Task: estimate the MS1 result for a titanium atom occupying an yttrium lattice site in KYIn2Cl6 (R3, #146) (1 out of 4) (remark: doubtful: it includes the strain energy of another functional's geometry).
Answer: substitution energy 3.26 eV

Q: What does PET-OMat-S (machine-learned potential) give for a lead atom occupying a gold lattice site in auricupride (AuCu3) (1 out of 8)?
A: The substitution energy is 1.32 eV.

Q: What does optB88-vdW give for a zirconium atom occupying an yttrium lattice site in YPtSi (Pnma, #62) (1 out of 8) (remark: doubtful: it includes the strain energy of another functional's geometry)?
A: The substitution energy is 0.57 eV.

Task: estimate the PET-MAD-S 1.6 (machine-learned potential) result for Al substituting for Cd (site 2 of 3) in Cd3ZnSe2Te2 (Pm) (1 in 12).
Answer: substitution energy 0.19 eV

Q: What does r2SCAN+D3(BJ) give for Ta substituting for Zr in Hf3ZrS7Te (P3m1) (1 in 4)?
A: The substitution energy is 1.87 eV.

Q: What does MS-PBEl give for an arsenic atom occupying a silicon lattice site (4-fold site) in Ca2Rh4AlSi3 (C222, #21) (1 out of 9) (remark: doubtful: it includes the strain energy of another functional's geometry)?
A: The substitution energy is 0.03 eV.

Task: estimate the LDA result for a bismuth atom occupying a tin lattice site (site 1 of 2) in YRu4Sn6 (I-42m, #121) (1 out of 18) (remark: doubtful: it includes the strain energy of another functional's geometry).
Answer: substitution energy 0.45 eV

Q: What does PBEsol give for a titanium atom occupying a germanium lattice site in GeCu2O4 (C2/c, #15) (1 out of 4)?
A: The substitution energy is -4.04 eV.

Q: What does OFR2 give for Pt substituting for Cu in Rh4CuZnGa2 (P4/mmm) (1 in 4) (remark: doubtful: it includes the strain energy of another functional's geometry)?
A: The substitution energy is 0.62 eV.

Q: What does HSE06 give for Mg substituting for Ca in CaNbPd6 (P4/mmm) (1 in 4)?
A: The substitution energy is -0.01 eV.

Q: What does LDA give for a nickel atom occupying a copper lattice site (site 2 of 2) in monoclinic dicopper tin trisulfide (1 out of 12) (remark: doubtful: it includes the strain energy of another functional's geometry)?
A: The substitution energy is 0.53 eV.

Q: What does PBEsol give for a fluorine atom occupying an oxygen lattice site (site 1 of 3) in LiBa5Nb4O15 (R-3m, #166) (1 out of 15)?
A: The substitution energy is 0.47 eV.

Q: What does SevenNet-0 (machine-learned potential) give for a cadmium atom occupying a silver lattice site in silver aluminium selenide (AgAlSe2) (P-4m2, #115) (1 out of 8)?
A: The substitution energy is -0.61 eV.

Q: What does r2SCAN+D3(BJ) give for a bismuth atom occupying a tellurium lattice site (site 3 of 3) in Hf2Nb2S5Te3 (Pm, #6) (1 out of 6)?
A: The substitution energy is 1.36 eV.

Q: What does HSE06 give for Zr substituting for Ti in TiCoAl (I4mm) (1 in 9) (remark: doubtful: it includes the strain energy of another functional's geometry)?
A: The substitution energy is 0.33 eV.

Task: estimate the MS0 result for Zr substituting for In in φ-AgIn2 (I4/mcm) (1 in 16) (remark: doubtful: it includes the strain energy of another functional's geometry).
Answer: substitution energy -0.20 eV

Q: What does r2SCAN+D3(BJ)-ATM give for a gold atom occupying a zinc lattice site in Mg2SnZnO4 (Pmm2, #25) (1 out of 4)?
A: The substitution energy is 1.64 eV.

Task: estimate the r2SCAN result for a vanadium atom occupying a tantalum lattice site (12-fold site) in Ta3B4 (Immm, #71) (1 out of 15).
Answer: substitution energy 0.23 eV

Task: estimate the r2SCAN result for a barium atom occupying a calcium lattice site in CaPd2Sb (Pnma, #62) (1 out of 8).
Answer: substitution energy 0.18 eV

Task: estimate the r2SCAN result for Nb substituting for Hf in Hf4AlP (I422) (1 in 16).
Answer: substitution energy 0.23 eV

Q: What does PBEsol give for a silicon atom occupying a zinc lattice site in ilmenite-type zinc metagermanate (1 out of 8)?
A: The substitution energy is 1.88 eV.

Q: What does r2SCAN give for a nickel atom occupying a chromium lattice site in WMoCrC3 (P-6, #174) (1 out of 6) (remark: doubtful)?
A: The substitution energy is 2.58 eV.

Task: estimate the r2SCAN+SOC result for a nitrogen atom occupying a sulfur lattice site (site 1 of 3) in Pb5CdS3Se3 (Pmm2, #25) (1 out of 6) (remark: doubtful: it includes the strain energy of another functional's geometry).
Answer: substitution energy 3.62 eV

Task: estimate the PBEsol result for a bismuth atom occupying a selenium lattice site in ordered HgS0.5Se0.5 (I-42d, #122) (1 out of 10).
Answer: substitution energy 1.62 eV